Calculated properties

crystal	space group	case	functional	remark	result
MgAl6HfN8	C2/m	Ga substituting for Al (site 1 of 3), 1 in 12	PET-MAD-S 1.6+D3(BJ) (machine-learned potential)	-	energy of substitution 2.58 eV
orthorhombic Ni3Co5	No. 65	point defect Pt_Co (site 1 of 3), on 1 of 20 sublattice sites	DFT-r2SCAN	-	a-axis lattice constant 6.969 angstrom; b 7.152 angstrom; lattice parameter c 3.475 angstrom; mean dopant–neighbour distance over the 12 closest atoms 2.544 angstrom; volumetric strain based on volume per atom 1.681 %
ScTl2BiS4	P2/m	P substituting for S (6-fold site), 1 in 16	DFT-PBEsol	-	energy of substitution 1.85 eV
monoclinic Sr4O3F2 (110) surface	No. 12	10.2 Å thick	DFT-PBEsol	-	electron affinity 1.55 eV
monoclinic Pd3Ca2Sb2	No. 12	neutral point defect V_Pd (6-fold site), 28-atom host supercell, chemical potentials taken from the elemental phases	r2SCAN+SOC	doubtful: it includes the strain energy of another functional's geometry	ΔEf 1.17 eV
LiH2N	-	sheet	DFT-HSE06	-	electron affinity 1.12 eV
ScBi2SbSe6	Cm	sheet, 2 layers	DFT-r2SCAN	-	average electron effective mass 0.23 m0
RbLi2F3	I4/mmm	(100) surface, 9.6 Å film	DFT-PBEsol	-	calculated direct band gap 5.978 eV
orthorhombic Ti2HfSiO8	No. 35	neutral point defect V_O (next to 1 Hf and 2 Ti), 48-atom host supercell, chemical potentials taken from the elemental phases	DFT-r2SCAN	doubtful: the cell isn't fully relaxed	ΔEf 5.96 eV
monoclinic CaP3 (100) surface	No. 12	7.9 Å thick	DFT-r2SCAN	-	electron affinity 4.00 eV
trigonal PdLiKCl6	No. 149	-	optB88-vdW	doubtful: it includes the strain energy of another functional's geometry	formation energy -1.29 eV per atom
rhombohedral LuLaO3	No. 148	-	DFT-r2SCAN	-	bulk modulus B0 131 GPa
monoclinic Al3Ga3P2As4	No. 6	point defect Si_As (site 4 of 4), on 1 of 8 sublattice sites	DFT (LDA)	-	calculated occupied-unoccupied gap 0.000 eV
HfGeN2O	Cc	(010) surface, 6.2 Å film	HSE03	doubtful: the cells may differ in a second way, such as a distortion that only some of them made, so their differences needn't come from the stated change	calculated electronic band gap 2.89 eV
Cs4CuNi3As4	P1	-	PET-OMat-S (machine-learned potential)	-	volume per atom 31.2 Å3/atom
orthorhombic NbVO4	No. 35	-	DFT-HSE06	-	net spin moment 0.33 μ_B/atom